crystal	space group	case	functional	remark	result
F-terminated m-HfO2(-111) (18.3 F nm⁻²)	-	surface F atom (bonded to Hf; 0.5 Å below the adsorbate-free surface's top heavy atom; one of 2 alike) beside intact adsorbed pyridine, coverage 0.76 per nm²	r²SCAN+rVV10	the surface is metastable, as it has a lower form; a bond of the surface opens	bond length F-Hf 1.91 Å
HfO4Si	I41/amd	pair made of a F dopant on an O site and a Si vacancy (FO–VSi), charge -3, Cs symmetry	HSE06 at r²SCAN's lattice	-	bond length F-Hf (the shortest at the defect) 2.026 Å